[DFT-PBEsol] Re substituting for Mo at the Σ3 (111)[1-10] symmetric tilt grain boundary in bcc Mo, one Re atom per 0.17 nm² of boundary, pulled along its normal at 0 K with the lateral lattice held, 30-site bicrystal 4.5 Å across at its narrowest with boundaries 14 Å apart, strain counted from the clean bicrystal's length, tension positive: normal stress (at 0% strain) = -0.2 GPa, normal stress (at 3% strain) = 10.2 GPa, normal stress (at 6% strain) = 18.7 GPa, normal stress (at 9% strain) = 25.4 GPa, normal stress (at 12% strain) = 30.8 GPa, normal stress (at 15% strain) = 34.9 GPa
[RPBE] Σ5 (310)[001] symmetric tilt grain boundary in fcc Cu, pulled along its normal at 0 K with the lateral lattice held, 40-site bicrystal 3.6 Å across at its narrowest with boundaries 12 Å apart, 450 eV cutoff, strain counted from the clean bicrystal's length, tension positive: normal stress (at 0% strain) = 0.6 GPa, normal stress (at 3% strain) = 4.5 GPa, normal stress (at 6% strain) = 7.5 GPa, normal stress (at 9% strain) = 9.6 GPa, normal stress (at 12% strain) = 11.4 GPa, normal stress (at 15% strain) = 12.7 GPa